Formula & Case & Functional & Remark & Result \\
\hline
amorphous indium-zinc oxide (1:2 In:Zn) & Zn atom (bonded to 4 O at 1.91 to 2.01 Å), pristine, quenched model 5 & r²SCAN with semicore states & such values missed their lab check; a learned potential made the glass & C_Q (e²qQ/h) of ⁶⁷Zn -18.2 MHz \\
amorphous indium-zinc oxide (2:1 In:Zn) & Zn atom (bonded to 4 O; 2.83 Å from the defect) at an O vacancy (charge 0; the missing O was bonded to 3 In and 1 Zn; nearest metals In at 2.0 Å, In at 2.1 Å, In at 2.5 Å, Zn at 2.8 Å and In at 3.0 Å) & r2SCAN & such values missed their lab check; a learned potential made the glass; it may ionize in a larger cell & C_Q (e²qQ/h) of ⁶⁷Zn 22.0 MHz; quadrupolar asymmetry 0.39 \\
amorphous In-Ga-Zn-O (In:Ga:Zn = 1:3:6) & Zn atom (bonded to 4 O at 1.93 to 2.12 Å), pristine, quenched model 8 & LAK on r²SCAN geometries & such values missed their lab check; a learned potential made the glass & C_Q (e²qQ/h) of ⁶⁷Zn 20.5 MHz \\
amorphous In-Ga-Zn oxide (In:Ga:Zn = 1:1:4) & Zn atom (bonded to 4 O; 3.64 Å from the defect) (the lower in coupling of 2 such) at interstitial H (charge -1; as a hydroxyl; nearest metals Ga at 2.4 Å, Ga at 2.6 Å, Ga at 2.6 Å, Zn at 2.7 Å and Zn at 2.8 Å) & LAK on r²SCAN geometries & such values missed their lab check; a learned potential made the glass; it may ionize in a larger cell; metals trap two of the electrons, and in HSE06 such forms are almost never as stable as charge +1; includes a lasting rearrangement of the glass & C_Q (e²qQ/h) of ⁶⁷Zn 27.3 MHz \\
amorphous In-Ga-Zn oxide (In:Ga:Zn = 5:1:6) & Zn atom (bonded to 3 O at 1.86 to 1.93 Å), defect-free, quenched sample 5 & LAK on r²SCAN geometries & such values missed their lab check; a learned potential made the glass & C_Q (e²qQ/h) of ⁶⁷Zn 50.6 MHz \\
amorphous indium-zinc oxide (1:5 In:Zn) & Zn atom (bonded to 4 O; 3.24 Å from the defect) at an O vacancy holding one H (charge +1; as H on metal; the missing O was bonded to 2 In and 2 Zn; nearest metals Zn at 1.9 Å, In at 2.2 Å, In at 2.4 Å, Zn at 2.7 Å and Zn at 3.6 Å) & r2SCAN & such values missed their lab check; a learned potential made the glass & C_Q (e²qQ/h) of ⁶⁷Zn -18.4 MHz; quadrupolar asymmetry 0.36 \\
low-density amorphous InGaZnO$_4$ (4.75 g/cm³) & Zn atom (bonded to 4 O; 3.44 Å from the defect) at an O vacancy with one H 4.3 Å away (charge +1; as H on metal; the missing O was bonded to 2 In and 1 Ga; the metals nearest to the vacant site are Ga at 1.9 Å, In at 2.4 Å, In at 2.9 Å, Zn at 3.3 Å and Zn at 4.0 Å) & r2SCAN & such values missed their lab check; a learned potential made the glass & C_Q (e²qQ/h) of ⁶⁷Zn -31.2 MHz; quadrupolar asymmetry 0.19 \\
amorphous Ga-Zn oxide (Ga:Zn = 1:5) & Zn atom (bonded to 4 O; 3.48 Å from the defect) (the lower in coupling of 2 such) at an O vacancy with one H 2.8 Å away (charge -1; as H on metal; the missing O was bonded to 1 Ga and 2 Zn; the metals nearest to the vacant site are Zn at 1.5 Å, Ga at 1.6 Å, Zn at 1.9 Å, Zn at 3.2 Å and Zn at 3.5 Å) & r2SCAN & such values missed their lab check; a learned potential made the glass; metals trap two of the electrons, and in HSE06 such forms are almost never as stable as charge +1 & C_Q (e²qQ/h) of ⁶⁷Zn 6.6 MHz; quadrupolar asymmetry 0.87 \\